Within RPBE on r²SCAN geometries, the recoil ejection of Si(OH)2 from the surface of Si0.5Ge0.5(100)-(2×1), with one H on each dimer atom, then modified (added O: 13.1 per nm²) (kick along the outward normal to the group Si(OH)2 as a whole, which has 2 Si-O bonds to the surface and whose Si lies 1.80 Å below the highest atom, 1.22 nm² cell at 0 K) (remark: not checked against measurements) is found to have a frozen-atom removal energy (to take neutral Si(OH)2 far away with every atom frozen) of 8.14 eV.

Within r²SCAN, the recoil ejection of F from the surface of fluorinated m-HfO2(-111) slab with F coverage of 18.3 nm⁻² (topmost F, bonded to 1 surface Hf atom, initial velocity along the outward normal, 1.31 nm² supercell, T = 0 K) (remark: not checked against measurements) is found to have a frozen-atom removal energy (to take neutral F far away with every atom frozen) of 7.15 eV.

The recoil ejection of F from the surface of clean Mo(100) + 2.5 F/nm² (PKA: outermost F with 2 F–Mo bonds to the surface, direction: outward normal, cell: 0.79 nm², temperature: 0 K) was studied in RPBE on r²SCAN geometries (remark: the same calculation in r2SCAN missed its lab check on differences between elements' cohesive energies), where its frozen-atom removal energy (to take neutral F far away with every atom frozen) equals 5.20 eV.

Within RPBE on r²SCAN geometries, the recoil ejection of F from the surface of clean Al(111) + 7.3 F/nm² (topmost F, bonded to 1 surface Al atom, initial velocity along the outward normal, 0.83 nm² supercell, T = 0 K) (remark: the same calculation in r2SCAN missed its lab check on differences between elements' cohesive energies) is found to have a frozen-atom removal energy (to take neutral F far away with every atom frozen) of 6.73 eV.

Within r²SCAN, the recoil ejection of SiCl2 from the surface of α-quartz SiO2(0001) bearing 9.7 geminal silanols/nm² in which 6.3 OH/nm² were exchanged for Cl (COM kick to SiCl2 along the outward normal, 2 Si-O bonds to slab, group's Si at depth 3.86 Å from topmost atom, A_cell = 1.44 nm², T = 0 K) (remark: not checked against measurements) is found to have a frozen-atom removal energy (to take neutral SiCl2 far away with every atom frozen) of 10.25 eV.

Within r²SCAN, the recoil ejection of Cl from the surface of AlN(0001), with NH2 on three in four of the top Al atoms and NH3 on the rest, then modified (NH2 replaced by Cl: 1.0 per nm²) (Cl atom 0.22 Å below the topmost atom, with 1 Cl-Al bond to the surface, recoil along the outward surface normal, 1.00 nm² cell, 0 K) (remark: not checked against measurements) is found to have a frozen-atom removal energy (to take neutral Cl far away with every atom frozen) of 5.34 eV.

Within HSE06 on r²SCAN geometries, the recoil ejection of MgF4 from the surface of MgO(100) after 8.5 per nm² O-to-2 F replacements on the bare surface (kick along the outward normal to the group MgF4 as a whole with ligands that it shared with its neighbours, which has 1 Mg-O and 6 F-Mg bonds to the surface and whose Mg is outermost, 1.41 nm² cell at 0 K) (remark: not checked against measurements; may be of another electronic state than r2SCAN's) is found to have a frozen-atom removal energy (to take neutral MgF4 far away with every atom frozen) of 18.61 eV.

Within PBEsol on r²SCAN geometries, the recoil ejection of H from the surface of hydrogen-terminated germanium (111) surface with one H on each topmost atom (topmost H, bonded to 1 surface Ge atom, initial velocity along the outward normal, 1.25 nm² supercell, T = 0 K) (remark: the same calculation in r2SCAN missed its lab check on differences between elements' cohesive energies) is found to have a frozen-atom removal energy (to take neutral H far away with every atom frozen) of 3.15 eV.